antimony(III) oxide (space group R-3c); r2SCAN-L; median energy of the optical transitions: 5.704 eV